Simulation summary

Compound  System  Method  Remark  Core-level Ru 3d5/2 binding energy (from the Fermi level, calibrated to one measured line) [eV]
clean RuAl(110) surface  surface Ru atom (bonded to 6 Al and 4 Ru, and to N of the adsorbate; 0.2 Å above the adsorbate-free surface's top heavy atom) beside reacted Co(CO)3(NO) (split into C2CoNO3 (on Al and Ru) and CO (on Ru)), 1.00 nm⁻² coverage  RPBE ΔSCF on r2SCAN+rVV10 geometries  its lab check passed, but had no case like this; its calibration, in a metal, may not carry over; other products may be lower  279.33